| crystal | symmetry | system | functional | result |
|---|---|---|---|---|
| YTaIr₂Sb₂ | Pmn2₁, #31 | (010) facet, 9.0 Å film | DFT-PBEsol | work function 3.49 eV |
| Hf₂Ti₂Se₇Te | Pm, #6 | isolated sheet, 1 layer | r2SCAN+D3(BJ) | energy of formation -1.25 eV/atom |